{"formula": "OH-terminated amorphous SiO2 (4.1 OH nm⁻²)", "case": "band of the symmetric Si-O stretch of O bonded to two Si (mixed with the Si-C stretch of CH2 bonded to C and Si; the lower in wavenumber of 2 such; one mode per cell) at the reacting site after the step O-H* + O-Si(nPr)Cl2* → (O)2Si(nPr)Cl* + HCl (earlier: Si(nPr)Cl3 binds at O-H and loses Cl as HCl), cell area 1.5 nm²", "xc": "rev-vdW-DF2", "remark": "not checked against measurements; one small patch, and a learned potential made the glass; the product may have lower forms; less sure, as it couples to atoms that were held", "surface-normal component of the infrared intensity per cell [km/mol]": 0.3}